{"formula": "zinc silicon nitride", "sg": "R3m, no. 160", "case": "under 15 GPa pressure", "xc": "r²SCAN+D3(BJ)", "calculated band gap [eV]": 1.3}
{"formula": "Ir6Zn3Al2Ga", "sg": "Immm, no. 71", "xc": "LDA", "calculated band gap [eV]": 0.0}
{"formula": "Be4CdZn3Te8", "sg": "P3m1, no. 156", "xc": "HSE06", "calculated band gap [eV]": 2.1}
{"formula": "BeCdSn2SbAs3", "sg": "Cm, no. 8", "xc": "HSE06", "remark": "doubtful: the gap is so narrow that the bands may be crossed or inverted", "calculated band gap [eV]": 0.1}
{"formula": "hcp silver", "sg": "P63/mmc, no. 194", "case": "+0.75% shear, axes [11-20] and [0001]", "xc": "PBEsol+D3(BJ)", "calculated band gap [eV]": 0.0, "measured": "unstrained Ag (phase not stated): band gap = 0 eV (a metal, no gap)"}
{"formula": "SnSi2CGe2", "sg": "P3m1, no. 156", "xc": "HISS+SOC", "calculated band gap [eV]": 0.3}
{"formula": "Ga3P2As", "sg": "C222, no. 21", "case": "lattice parameters set to In3P2As values", "xc": "HISS", "calculated band gap [eV]": 0.6}
{"formula": "In4AuSb5", "sg": "I-4, no. 82", "xc": "BEEF-vdW", "calculated band gap [eV]": 0.0}
{"formula": "SnPtS2Te2", "sg": "P3m1, no. 156", "case": "biaxial ε∥ = -1%, (0001) plane", "xc": "HSE06+D3(BJ)", "calculated band gap [eV]": 0.0}
{"formula": "VPb2Br6", "sg": "C2/m, no. 12", "xc": "r²SCAN+rVV10", "calculated band gap [eV]": 1.5}
{"formula": "W6AlSi", "sg": "Pm-3", "xc": "LDA (VWN)", "calculated band gap [eV]": 0.0}
{"formula": "magnesiocoulsonite (MgV2O4)", "case": "biaxial ε∥ = +3%, (001) plane", "xc": "r²SCAN-L", "remark": "not the ground state", "calculated band gap [eV]": 0.0}